| Crystal | Symmetry | System | Theory | Remark | Result |
|---|---|---|---|---|---|
| RhSn2 | I4/mcm | Pd substituting for Rh, 1 in 8 | rev-vdW-DF2 | doubtful: it includes the strain energy of another functional's geometry | substitution energy 0.08 eV |
| tetragonal CuO | I4/m | - | HSEsol | - | DOS near EF (about ±0.4 eV) 0.399 states/eV per atom |
| rhombohedral Al2Zn3Te6 | R3 | - | GAM | - | electron effective mass 0.15 m0 |
| trigonal Nb2Ta2CN | P3m1 | (11-20) surface, d_slab = 9.3 Å | BEEF-vdW | doubtful: it includes the strain energy of another functional's geometry | E_surf 3.09 J/m² |
| rhombohedral NiAl15Cu8O32 | R-3m | - | PBEsol | - | DOS near EF (about ±0.4 eV) 0.482 states/eV per atom; spin polarization P close to the Fermi level -66.38 %; largest single-site spin moment (m_max) 0.613 μB |
| monoclinic Au2Ir2Rh3RuMg8 | Pm | - | optB88-vdW | doubtful: it includes the strain energy of another functional's geometry | formation energy referenced to the R-3m phases of Mg4Rh2IrAu and Mg4Ru2IrAu 0.623 meV/atom |
| tetragonal TiY8 | I4/mmm | (100) surface, d_slab = 10.4 Å | r2SCAN | - | DOS near EF (about ±0.2 eV) 1.774 states/eV per atom |
| Ga4Al4P7As | P1 | neutral Ga vacancy (site 3 of 4), 32-atom cell, from the pure elements | PBEsol | - | formation energy 4.34 eV |